First-principles data

tetragonal Ba₂ScPaO₆ in I4/m
functional: r2SCAN
ΔE$_{f}$: -3.65 eV per atom